Calculated properties

transition-state theory on r²SCAN+rVV10 gives dichlorobis(cyclopentadienyl)hafnium adsorbed on a full inhibitor layer of aniline (bound by aniline + OH* → C6H6N* + H2O; 4.2 per nm²), less one molecule per cell, on amorphous HfO2 with 6.7×10¹⁴ OH/cm² (1.19 nm² surface unit cell, gas-phase pressure of 10 Pa) (remark: not checked against measurements; one patch of a glass that a learned potential made; with estimated vibrations) a common logarithm of the fraction of sites occupied by the intact molecule at equilibrium at 250 °C, disregarding reactions of -5.9.
transition-state theory on r²SCAN+rVV10 gives RuO4 adsorbed on a full inhibitor layer of butylamine (bound by BuNH2 → C4H10N* + ½ H2; 5.6 per nm²) on clean TiN(100) (1.78 nm² surface unit cell, gas-phase pressure of 10 Pa) (remark: not checked against measurements; with estimated vibrations) a common logarithm of the fraction of sites occupied by the intact molecule at equilibrium at 250 °C, disregarding reactions of 0.0.
transition-state theory on r²SCAN+rVV10 predicts that dimethylbis(methylcyclopentadienyl)hafnium adsorbed on hydroxylated m-ZrO2(-111) with 4.5 bridging OH/nm² (1.33 nm² surface unit cell, gas-phase pressure of 10 Pa) (remark: not checked against measurements) has a common logarithm of the fraction of sites occupied by the intact molecule at equilibrium at 250 °C, disregarding reactions of -4.0.
transition-state theory on optB88-vdW//r²SCAN+rVV10 predicts that tetrakis(dimethylamido)hafnium adsorbed on a full inhibitor layer of (dimethylamino)trimethylsilane (bound by SiMe3(NMe2) → SiC5H14N* + ½ H2; 2.0 per nm²) on Co (0001), bare (1.47 nm² surface unit cell, gas-phase pressure of 10 Pa) (remark: not checked against measurements; with estimated vibrations) has a common logarithm of the fraction of sites occupied by the intact molecule at equilibrium at 250 °C, disregarding reactions of -5.5.
transition-state theory on rev-vdW-DF2//r²SCAN+rVV10 gives bis(tert-butylimido)bis(dimethylamido)molybdenum adsorbed on a full inhibitor layer of 3-hexyne (bound by hexyne → C6H9* + ½ H2; 3.3 per nm²) on Mo (110), bare (1.54 nm² surface unit cell, gas-phase pressure of 10 Pa) (remark: not checked against measurements; its electronic state is in doubt; with estimated vibrations) a common logarithm of the fraction of sites occupied by the intact molecule at equilibrium at 250 °C, disregarding reactions of -10.4.
transition-state theory on rev-vdW-DF2//r²SCAN+rVV10 predicts that SiH2Cl2 adsorbed on amorphous Al2O3 with 7.2×10¹⁴ OH/cm² (1.11 nm² surface unit cell, gas-phase pressure of 10 Pa) (remark: not checked against measurements; includes a surface proton's move; one patch of a glass that a learned potential made; the slab has a lower form) has a common logarithm of the fraction of sites occupied by the intact molecule at equilibrium at 250 °C, disregarding reactions of -5.5.
transition-state theory on rev-vdW-DF2//r²SCAN+rVV10 predicts that bis(diethylamino)silane adsorbed on amorphous Si3N4 with surface densities of 4.3 NH2 and 4.3 NH per nm² (2.33 nm² surface unit cell, gas-phase pressure of 10 Pa) (remark: not checked against measurements; one patch of a glass that a learned potential made; the slab has a lower form) has a common logarithm of the fraction of sites occupied by the intact molecule at equilibrium at 250 °C, disregarding reactions of -7.9.
transition-state theory on r²SCAN+rVV10 gives tetrakis(ethylmethylamido)hafnium adsorbed on a full inhibitor layer of butylphosphonic acid (bound by BuPO3H2 → PC4H10O3* + ½ H2; 5.4 per nm²) on Cu (111), bare (1.48 nm² surface unit cell, gas-phase pressure of 10 Pa) (remark: not checked against measurements; with estimated vibrations) a common logarithm of the fraction of sites occupied by the intact molecule at equilibrium at 250 °C, disregarding reactions of -11.8.
transition-state theory on r²SCAN+rVV10 gives triethylaluminium adsorbed on a full inhibitor layer of (dimethylamino)trimethylsilane (bound by SiMe3(NMe2) → SiC5H14N* + ½ H2; 1.9 per nm²), less one molecule per cell, on Ru (0001), bare (1.57 nm² surface unit cell, gas-phase pressure of 10 Pa) (remark: not checked against measurements; with estimated vibrations) a common logarithm of the fraction of sites occupied by the intact molecule at equilibrium at 250 °C, disregarding reactions of 0.0.
transition-state theory on rev-vdW-DF2//r²SCAN+rVV10 predicts that hexamethyldisilazane adsorbed on methylated amorphous SiO2 (a model of SiOCH), with 2.8 Si-CH3 and 1.4 OH per nm² (1.45 nm² cell, gas at 10 Pa) (remark: not checked against measurements; one patch of a glass that a learned potential made; the slab may have a lower form) has a common logarithm of the fraction of sites occupied by the intact molecule at equilibrium at 250 °C, disregarding reactions of -6.3.
transition-state theory on r²SCAN+rVV10 predicts that H2 adsorbed on a full inhibitor layer of trimethoxy(propyl)silane (bound by Si(nPr)(OMe)3 + H* → SiC5H13O2* + CH4O; 2.0 per nm²) on amorphous TiO2 with 4.1×10¹⁴ OH/cm² (1.46 nm² surface unit cell, gas-phase pressure of 10 Pa) (remark: this method missed its lab check on layers' densities and losses; one patch of a glass that a learned potential made) has a common logarithm of the fraction of sites occupied by the intact molecule at equilibrium at 250 °C, disregarding reactions of -8.9.
transition-state theory on optB88-vdW//r²SCAN+rVV10 predicts that HfCl4 adsorbed on a full inhibitor layer of trimethoxy(propyl)silane (bound by Si(nPr)(OMe)3 + H* → SiC5H13O2* + CH4O; 1.6 per nm²) on amorphous Ta2O5 with 4.7×10¹⁴ OH/cm² (1.27 nm² surface unit cell, gas-phase pressure of 10 Pa) (remark: not checked against measurements; one patch of a glass that a learned potential made; the slab has a lower form; with estimated vibrations) has a common logarithm of the fraction of sites occupied by the intact molecule at equilibrium at 250 °C, disregarding reactions of 0.0.
transition-state theory on rev-vdW-DF2//r²SCAN+rVV10 predicts that Mo(CO)6 adsorbed on a full inhibitor layer of bis(dimethylamino)dimethylsilane (bound by SiMe2(NMe2)2 → SiC4H12N* + C2H6N*; 1.3 per nm²) on W (110), bare (1.48 nm² surface unit cell, gas-phase pressure of 10 Pa) (remark: not checked against measurements; it binds more strongly between the inhibitors; with estimated vibrations) has a common logarithm of the fraction of sites occupied by the intact molecule at equilibrium at 250 °C, disregarding reactions of -10.0.
transition-state theory on rev-vdW-DF2//r²SCAN+rVV10 predicts that tetrakis(dimethylamido)hafnium adsorbed on a full inhibitor layer of (dimethylamino)trimethylsilane (bound by SiMe3(NMe2) + H* → SiC3H9* + C2H7N; 3.4 per nm²), less one molecule per cell, on amorphous InGaZnO4 with 6.9×10¹⁴ OH/cm² (1.16 nm² surface unit cell, gas-phase pressure of 10 Pa) (remark: not checked against measurements; one patch of a glass that a learned potential made; the slab has a lower form; with estimated vibrations) has a common logarithm of the fraction of sites occupied by the intact molecule at equilibrium at 250 °C, disregarding reactions of -9.5.